Simulation summary

DFT-r2SCAN gives the sodium nickel oxide NaNi4O8 (space group No. 12) a mean atomic volume of 11.8 Å^3/atom.
DFT-r2SCAN gives TiGa2Sn2 intermetallic (space group No. 123) a calculated band gap of 0.00 eV.
r2SCAN+rVV10 predicts that the niobium chromium phosphide NbCrP3 (space group No. 11) (no spin) has a crystal density of 5.49 g/cm³, a cohesive energy per atom of 4.84 eV per atom and a DOS at the Fermi level of 0.414 per eV per atom.
r2SCAN+U+rVV10 gives clinopyroxene ZnSiO3 (space group C2/c) (no spin) a crystal density of 4.32 g/cm³. Measurements on ZnSiO3 (amorphous) find a density of 3.86 g/cm³ (glass).
DFT-r2SCAN predicts that the gallium germanide Ga2Ge7 (space group No. 36) has a mean atomic volume of 22.7 Å^3/atom.
r2SCAN+rVV10 gives Rh2Pd3Bi4 intermetallic (space group No. 11) a magnetic moment of 0.00 μB/atom.
the relaxation of a second structure type (r2SCAN) gives NaInGe (space group P4/nmm) a ΔE_g^DFT (initial phase → half-Heusler) of 0.00 eV and a relative change in volume on going to the half-Heusler phase of -4.7 %.
DFT-r2SCAN predicts that CrS (space group Fm-3m) has a bulk modulus B of 97 GPa.
DFT-r2SCAN predicts that BaTi3Ga5 intermetallic (space group No. 194) (remark: the magnetic order is undecided) has a maximum local magnetic moment of 0.93 μ_B, a saturation magnetisation μ_0M_s of 0.00 T, a magnitude of the spin polarisation P at the Fermi energy of 0.00 % and an energy gain of the FM state over the most stable alternative spin configuration of -5 meV per magnetic atom.
r2SCAN+U gives Ge2O3 (space group No. 14) a magnetic moment of 0.00 μB/atom.
DFT-r2SCAN gives the (10-10) face of FeNi3 intermetallic (space group No. 194) a surface energy σ of 2.34 J m⁻².
DFT-r2SCAN predicts that the barium chromium molybdenum telluride BaCrMoTe4 (space group No. 1) (remark: the magnetic order is undecided) has a magnetic moment of 0.41 μB/atom.
DFT-r2SCAN predicts that FePdPt intermetallic (space group No. 107) has a modulus of rigidity (G) of 74 GPa and a Young's modulus (Y) of 199 GPa.
DFT-r2SCAN predicts that a (211)-oriented AlCa3O12TbTi3 surface (space group No. 206) (remark: may be polar) has a surface energy σ of 1.51 J m⁻².
DFT-r2SCAN predicts that Al2N4SiZn (space group No. 31) has a crystal density of 4.08 g/cm³, a ΔE vs. competing phases of -6 meV per atom and a cohesive energy per atom of 5.36 eV per atom.
r2SCAN+U predicts that the (100) face of manganese iron fluoride MnFe2F8 (space group No. 65) has an ionization energy of 5.30 eV.
DFT-r2SCAN gives BaMn2O6 (space group P4/mmm) a calculated band gap of 0.00 eV.
DFT-r2SCAN gives Ba4CuInBi4 intermetallic (space group No. 62) a crystal density of 6.60 g/cm³, a ΔE vs. competing phases of 36 meV per atom and a cohesive energy per atom of 3.24 eV per atom.
DFT-r2SCAN predicts that WFe2Co9Ga4 intermetallic (space group No. 123) has a magnetic moment of 1.18 μB/atom.
DFT-HSE06 predicts that AsCs3F9InMn3 (space group No. 21) has a magnetic moment of 0.00 μB/atom.
DFT-r2SCAN gives the (111) surface of Fe2CoPd (space group Fm-3m) a surface energy σ of 2.05 J m⁻².
r2SCAN with independent particles and G0W0's gap, at 589 nm gives GeNaS4Sc (space group No. 62) (gap: G0W0, wavelength: 589, thickness: 500) a refractive index n at 589 nm (below the direct band gap) of 2.37 and a refractive-index anisotropy Δn at 589 nm (when below the direct energy gap) of 0.095.
r2SCAN+rVV10 gives YMoSe3 (space group C2/m) a crystal density of 5.94 g/cm³, a ΔE vs. competing phases of 171 meV per atom and a cohesive energy per atom of 4.95 eV per atom.
DFT-r2SCAN predicts that NbCu4 intermetallic (space group No. 10) has a magnetic moment of 0.00 μB/atom.